DFT results

Task: estimate the DFT (r2SCAN) result for P at the Σ5 (310)[001] symmetric tilt grain boundary in fcc Cu (most stable interstitial site, one solute atom per 0.81 nm²) (remark: this method missed its lab check).
Answer: segregation energy from a substitutional site in bulk Cu (negative if bound) -0.66 eV